Computed values

compound & symmetry & case & method & remark & result \\
\hline
titanium disilicide & Fddd & titanium-on-silicon antisite defect, axes labelled so that c > b > a & r²SCAN + dilute-defect thermodynamics with r²SCAN vibrations & not checked against measurements & log10 of the equilibrium defect site fraction (per lattice site) at 400 °C, on-stoichiometry -16.4; log10 of the equilibrium defect concentration per lattice site at 400 °C with 0.2 at.% excess Si -34.3; log10 of the equilibrium defect concentration per lattice site at 400 °C with 0.2 at.% excess Ti -2.7 \\
Zr4Al3 & P6/mmm & interstitial Al, Al-Al dumbbell on Al's site, oriented about ⟨112⟩ & RPBE + dilute-defect thermodynamics with r²SCAN vibrations & not checked against measurements & log10 of the equilibrium defect site fraction (per lattice site) at 400 °C, on-stoichiometry -27.7; log10 of the equilibrium defect concentration per lattice site at 400 °C with 0.2 at.% excess Al -23.7; log10 of the equilibrium defect concentration per lattice site at 400 °C with 0.2 at.% excess Zr -31.6 \\
rhodium aluminide & Pm$\bar{3}$m & aluminum vacancy & RPBE + dilute-defect thermodynamics with r²SCAN vibrations & the same calculation in r2SCAN missed its lab check on diffusion in compounds & log10 of the equilibrium defect site fraction (per lattice site) at 400 °C, on-stoichiometry -7.1; log10 of the equilibrium defect concentration per lattice site at 400 °C with 0.2 at.% excess Al -11.8; log10 of the equilibrium defect concentration per lattice site at 400 °C with 0.2 at.% excess Rh -2.4 \\
copper dialuminide & I4/mcm & aluminum self-interstitial, most favourable hollow-site position identified, excluding dumbbell configurations & PBEsol + dilute-defect thermodynamics with r²SCAN vibrations & not checked against measurements & log10 of the equilibrium defect site fraction (per lattice site) at 400 °C, on-stoichiometry -14.6; log10 of the equilibrium defect concentration per lattice site at 400 °C with 0.2 at.% excess Al -13.9; log10 of the equilibrium defect concentration per lattice site at 400 °C with 0.2 at.% excess Cu -15.2 \\
titanium trialuminide & I4/mmm & aluminum vacancy, DO22 phase, 4-fold site with -4m2 symmetry & r²SCAN + dilute-defect thermodynamics with r²SCAN vibrations & this method missed its lab check on diffusion in compounds; uses lower magnetic states in which it wasn't relaxed & log10 of the equilibrium defect site fraction (per lattice site) at 400 °C, on-stoichiometry -19.0; log10 of the equilibrium defect concentration per lattice site at 400 °C with 0.2 at.% excess Al -20.8; log10 of the equilibrium defect concentration per lattice site at 400 °C with 0.2 at.% excess Ti -17.3 \\
Ru$_2$Si & Pnma & ruthenium vacancy, Wyckoff site of multiplicity 4 (.m.), energetically most favorable such form identified & r²SCAN + dilute-defect thermodynamics with r²SCAN vibrations & this method missed its lab check on diffusion in compounds & log10 of the equilibrium defect site fraction (per lattice site) at 400 °C, on-stoichiometry -10.6; log10 of the equilibrium defect concentration per lattice site at 400 °C with 0.2 at.% excess Ru -12.2; log10 of the equilibrium defect concentration per lattice site at 400 °C with 0.2 at.% excess Si -9.0 \\
Ni5Al3 & Cmmm & interstitial Ni, Ni-Ni dumbbell on Ni's site, oriented about ⟨010⟩, with the a axis shorter than b & PBEsol + dilute-defect thermodynamics with r²SCAN vibrations & not checked against measurements & log10 of the equilibrium defect site fraction (per lattice site) at 400 °C, on-stoichiometry -25.2; log10 of the equilibrium defect concentration per lattice site at 400 °C with 0.2 at.% excess Al -25.7; log10 of the equilibrium defect concentration per lattice site at 400 °C with 0.2 at.% excess Ni -24.7 \\
HfAl & Cmcm & Al vacancy & PBEsol + dilute-defect thermodynamics with r²SCAN vibrations & the same calculation in r2SCAN missed its lab check on diffusion in compounds & log10 of the equilibrium defect site fraction (per lattice site) at 400 °C, on-stoichiometry -15.8; log10 of the equilibrium defect concentration per lattice site at 400 °C with 0.2 at.% excess Al -18.6; log10 of the equilibrium defect concentration per lattice site at 400 °C with 0.2 at.% excess Hf -13.0 \\
RhSi & P213 & Rh vacancy & PBEsol + dilute-defect thermodynamics with r²SCAN vibrations & the same calculation in r2SCAN missed its lab check on diffusion in compounds & log10 of the equilibrium defect site fraction (per lattice site) at 400 °C, on-stoichiometry -9.2; log10 of the equilibrium defect concentration per lattice site at 400 °C with 0.2 at.% excess Rh -14.6; log10 of the equilibrium defect concentration per lattice site at 400 °C with 0.2 at.% excess Si -2.4 \\
vanadium trialuminide & I4/mmm & aluminum vacancy, TiAl3 prototype (D022), site multiplicity 2, site point group 4/mmm & PBEsol + dilute-defect thermodynamics with r²SCAN vibrations & the same calculation in r2SCAN missed its lab check on diffusion in compounds & log10 of the equilibrium defect site fraction (per lattice site) at 400 °C, on-stoichiometry -13.2; log10 of the equilibrium defect concentration per lattice site at 400 °C with 0.2 at.% excess Al -15.3; log10 of the equilibrium defect concentration per lattice site at 400 °C with 0.2 at.% excess V -11.6 \\
zirconium trialuminide & I4/mmm & zirconium-on-aluminum antisite defect, D023, mult. 4, site sym. 4mm & RPBE + dilute-defect thermodynamics with r²SCAN vibrations & not checked against measurements & log10 of the equilibrium defect site fraction (per lattice site) at 400 °C, on-stoichiometry -10.5; log10 of the equilibrium defect concentration per lattice site at 400 °C with 0.2 at.% excess Al -20.1; log10 of the equilibrium defect concentration per lattice site at 400 °C with 0.2 at.% excess Zr -2.7 \\
Ru & P63/mmc & Ru vacancy & PBEsol + dilute-defect thermodynamics with r²SCAN vibrations & the same calculation in r2SCAN missed its lab check on diffusion in compounds, but not in pure metals & log10 c$_{eq}$ (per lattice site) at 400 °C -22.0 \\
tantalum disilicide & P6$_2$22 & silicon self-interstitial, most favourable hollow-site position identified, excluding dumbbell configurations & PBEsol + dilute-defect thermodynamics with r²SCAN vibrations & not checked against measurements & log10 of the equilibrium defect site fraction (per lattice site) at 400 °C, on-stoichiometry -30.1; log10 of the equilibrium defect concentration per lattice site at 400 °C with 0.2 at.% excess Si -23.7; log10 of the equilibrium defect concentration per lattice site at 400 °C with 0.2 at.% excess Ta -36.7 \\
Al$_3$Ni$_2$ & P$\bar{3}$m1 & nickel self-interstitial, most favourable hollow-site position identified, excluding dumbbell configurations & RPBE + dilute-defect thermodynamics with r²SCAN vibrations & not checked against measurements & log10 of the equilibrium defect site fraction (per lattice site) at 400 °C, on-stoichiometry -3.9; log10 of the equilibrium defect concentration per lattice site at 400 °C with 0.2 at.% excess Al -4.8; log10 of the equilibrium defect concentration per lattice site at 400 °C with 0.2 at.% excess Ni -2.5 \\
NiAl & Pm-3m & interstitial Al, Al-Al dumbbell on Al's site, oriented about ⟨01-1⟩ & r²SCAN + dilute-defect thermodynamics with r²SCAN vibrations & not checked against measurements & log10 of the equilibrium defect site fraction (per lattice site) at 400 °C, on-stoichiometry -39.4; log10 of the equilibrium defect concentration per lattice site at 400 °C with 0.2 at.% excess Al -36.4; log10 of the equilibrium defect concentration per lattice site at 400 °C with 0.2 at.% excess Ni -40.9 \\
palladium silicide & P$\bar{6}$2m & palladium vacancy, lowest among the forms found for sites of Wyckoff multiplicity 3 and point symmetry m2m & r²SCAN + dilute-defect thermodynamics with r²SCAN vibrations & this method missed its lab check on diffusion in compounds; the vibrations may not be converged with the k-points; the crystal distorts easily, so it may depend on the cell; may be far off, as the crystal is nearly unstable & log10 of the equilibrium defect site fraction (per lattice site) at 400 °C, on-stoichiometry -8.7; log10 of the equilibrium defect concentration per lattice site at 400 °C with 0.2 at.% excess Pd -11.6; log10 of the equilibrium defect concentration per lattice site at 400 °C with 0.2 at.% excess Si -5.4 \\
ZrSi & Cmcm & interstitial Zr, in an open site, not as a dumbbell, lowest such form found & RPBE + dilute-defect thermodynamics with r²SCAN vibrations & not checked against measurements & log10 of the equilibrium defect site fraction (per lattice site) at 400 °C, on-stoichiometry -60.7; log10 of the equilibrium defect concentration per lattice site at 400 °C with 0.2 at.% excess Si -69.1; log10 of the equilibrium defect concentration per lattice site at 400 °C with 0.2 at.% excess Zr -47.9 \\
hafnium disilicide & Cmcm & hafnium-on-silicon antisite defect, lowest among the forms found for sites of Wyckoff multiplicity 4 and point symmetry m2m & RPBE + dilute-defect thermodynamics with r²SCAN vibrations & not checked against measurements & log10 of the equilibrium defect site fraction (per lattice site) at 400 °C, on-stoichiometry -21.3; log10 of the equilibrium defect concentration per lattice site at 400 °C with 0.2 at.% excess Hf -13.7; log10 of the equilibrium defect concentration per lattice site at 400 °C with 0.2 at.% excess Si -25.0 \\
Al$_3$Os$_2$ & I4/mmm & osmium self-interstitial, most favourable hollow-site position identified, excluding dumbbell configurations & r²SCAN + dilute-defect thermodynamics with r²SCAN vibrations & not checked against measurements; uses lower magnetic states in which it wasn't relaxed & log10 of the equilibrium defect site fraction (per lattice site) at 400 °C, on-stoichiometry -52.5; log10 of the equilibrium defect concentration per lattice site at 400 °C with 0.2 at.% excess Al -57.4; log10 of the equilibrium defect concentration per lattice site at 400 °C with 0.2 at.% excess Os -47.6 \\
pentatitanium trisilicide & P6$_3$/mcm & titanium self-interstitial, most favourable hollow-site position identified, excluding dumbbell configurations & RPBE + dilute-defect thermodynamics with r²SCAN vibrations & not checked against measurements & log10 of the equilibrium defect site fraction (per lattice site) at 400 °C, on-stoichiometry -20.4; log10 of the equilibrium defect concentration per lattice site at 400 °C with 0.2 at.% excess Si -25.3; log10 of the equilibrium defect concentration per lattice site at 400 °C with 0.2 at.% excess Ti -17.3 \\